- aqueous-phase [Ru(C3H2O4)2(H2O)2]−, octahedral, doublet, ligand bound by 4 carboxyl O; ligand, in any protonation state: malonate: ωB97M-V/SMD//B3LYP-D4 with 12 explicit outer waters total intrinsic atomic orbital charge on the outer waters -0.07 e
- [Ge(H2O)3]²⁺(aq), trigonal pyramidal, spin multiplicity 1: ωB97M-V/SMD//B3LYP-D4 with 12 explicit outer waters total intrinsic atomic orbital charge on the outer waters 0.71 e
- aqueous [VO(C2H3O2)(OH)2(H2O)], octahedral, singlet, ligand bound by 2 carboxyl O; ligand, in any protonation state: acetate: ωB97M-V/SMD//B3LYP-D4 with 12 explicit outer waters total intrinsic atomic orbital charge on the outer waters 0.08 e